Simulation summary

amorphous Al2O3 with 7.2×10¹⁴ OH/cm², reaction O-H* + HfCp2Cl2 → O-Hf(C5H5)Cl2* + CpH (HfCp2Cl2 = dichlorobis(cyclopentadienyl)hafnium), 1.11 nm² periodic slab model / optB88-vdW//r2SCAN+rVV10 (remark: r2SCAN+rVV10 missed its lab check on barriers; one patch of a glass that a learned potential made; the slab has a lower form) / activation energy from the adsorbed state 0.82 eV / transition-state energy referenced to the reactants at infinite separation -0.67 eV
amorphous Ta2O5 with 4.7 OH per nm², reaction O-H* + AlMe3 → O-AlMe2* + CH4 (first ligand exchange), 1.27 nm² cell / ωB97M-V//r2SCAN+rVV10 (remark: r2SCAN+rVV10 missed its lab check on barriers; one patch of a glass that a learned potential made) / activation barrier relative to the adsorbed state 0.43 eV / apparent barrier referenced to separated reactants -1.30 eV / barrier for the back reaction of the adsorbed products 1.76 eV
Si0.5Ge0.5(100)-(2×1) with one H per dimer atom, etch step (*Ge)2(*SiH)GeF + HF(g) → (*Ge)(*SiH)GeF2 + *GeH (HF breaking the Ge-Ge back bond), in-plane supercell area: 1.22 nm2 / rev-vdW-DF2//r2SCAN+rVV10 (remark: r2SCAN+rVV10 missed its lab check on barriers; one random arrangement of the alloy) / activation barrier relative to the adsorbed state 1.62 eV / energy of the TS referenced to the separated reactants 1.12 eV / activation energy of the reverse reaction 1.11 eV
α-cristobalite SiO2(101) surface with 4.9 single silanols/nm², etch step (*O)3Si(NH2) + HCl(g) → (*O)3SiCl + NH3(g) (HCl replacing NH2), lateral cell size: 1.63 nm² / HSE06-D3(BJ)//r2SCAN+rVV10 (remark: r2SCAN+rVV10 missed its lab check on barriers; a higher saddle may lie on the way; the saddle covers only a later part of the step) / energy barrier measured from the path's initial state 0.79 eV / ΔE‡ measured from the separated reactants -0.07 eV
wurtzite CoO(0001) with 5.7 bridging OH per nm² (a model of native cobalt oxide), reaction RuCp2 → C10H9Ru* + H* (by C-H scission, and then H2O leaves to the gas, taking the surface's OH with it; RuCp2 = bis(cyclopentadienyl)ruthenium), 1.40 nm² periodic slab model / rev-vdW-DF2//r2SCAN+rVV10 (remark: r2SCAN+rVV10 missed its lab check on barriers; a higher saddle may lie on the way; an unconfirmed saddle; this method nearly closes the oxide's gap) / activation energy from the adsorbed state 0.67 eV / transition-state energy referenced to the reactants at infinite separation 0.11 eV
a-MoO3 surface (4.1 OH nm⁻²) representing the native oxide of molybdenum, reaction HfCl4 → HfCl3* + Cl*, 1.46 nm² periodic slab model / HSE06-D3(BJ)//r2SCAN+rVV10 (remark: r2SCAN+rVV10 missed its lab check on barriers; from a constrained structure, not a true saddle; one patch of a glass that a learned potential made) / activation energy from the adsorbed state 0.58 eV / transition-state energy referenced to the reactants at infinite separation -0.52 eV
H-Si(111) surface with each top Si atom singly terminated, etch step (*Si)SiHCl2 + HF(g) + H2O(g) → *SiH + H2O(g) + SiHCl2F(g) (HF breaking the last Si-Si back bond, with H2O as the proton's relay), lateral cell size: 1.15 nm² / HSE06-D3(BJ)//r2SCAN+rVV10 (remark: r2SCAN+rVV10 missed its lab check on barriers; a lower path may exist) / activation barrier relative to the adsorbed reactants 2.18 eV / ΔE‡ measured from the separated reactants 1.41 eV / transition-state energy relative to the adsorbed products 2.70 eV
OH/NH-covered β-Si3N4(0001), with 6.0 OH nm⁻² and 6.0 NH nm⁻², reaction N-H* + Ru(EtCp)(NC4H4) → N-Ru(EtCp)* + pyrrole (Ru(EtCp)(NC4H4) = (ethylcyclopentadienyl)(pyrrolyl)ruthenium), 1.50 nm² periodic slab model / ωB97M-V//r2SCAN+rVV10 (remark: r2SCAN+rVV10 missed its lab check on barriers; a higher saddle may lie on the way; other bonds change too; the saddle may be that of another motion; the slab has a lower form) / activation energy from the adsorbed state 1.56 eV / transition-state energy referenced to the reactants at infinite separation 0.49 eV
otherwise H-covered 4H-SiC(000-1) with bilayer steps, reaction CH3Cl(g) → CH3* + Cl* (dissociative adsorption; CH3 goes to the C atom and Cl to the Si atom) at an atom of a step's edge and a top atom bonded to it (bare Si and bare C), 2.62 nm² cell / rev-vdW-DF2//r2SCAN+rVV10 (remark: r2SCAN+rVV10 missed its lab check on barriers) / activation barrier relative to the adsorbed state 0.78 eV / apparent barrier referenced to separated reactants 0.24 eV / activation energy of the reverse reaction 4.12 eV / overall energy barrier (largest rise from any state to a later one) 0.78 eV
hydroxylated monoclinic HfO2(-111), with 2.3 terminal OH and 2.3 bridging OH per nm², reaction O-H* + Hf(NMe2)4 → O-Hf(NMe2)3* + HNMe2 (first ligand exchange), 1.31 nm² cell / HSE06-D3(BJ)//r2SCAN+rVV10 (remark: r2SCAN+rVV10 missed its lab check on barriers) / activation barrier relative to the adsorbed state 0.06 eV / apparent barrier referenced to separated reactants -3.09 eV / barrier for the back reaction of the adsorbed products 0.35 eV
bare Co(0001), reaction BuPO3H2 → O2P(OH)Bu* + H* (by O-H scission; BuPO3H2 = butylphosphonic acid), 1.47 nm² cell / optB88-vdW//r2SCAN+rVV10 (remark: r2SCAN+rVV10 missed its lab check on barriers) / activation energy from the adsorbed state 0.34 eV / transition-state energy referenced to the reactants at infinite separation -1.02 eV
adatom-reconstructed clean Ge(111)-2×2, reaction GeH4(g) → GeH3* + H* (dissociative adsorption; GeH3 goes to the Ge rest atom and H to the Ge adatom) at an adatom and the nearest rest atom (bare Ge and bare Ge), 1.66 nm² simulation cell / rev-vdW-DF2//r2SCAN+rVV10 (remark: r2SCAN+rVV10 missed its lab check on barriers) / activation barrier relative to the adsorbed state 0.90 eV / apparent barrier referenced to separated reactants 0.65 eV / activation energy of the reverse reaction 1.36 eV / overall energy barrier (largest rise from any state to a later one) 0.90 eV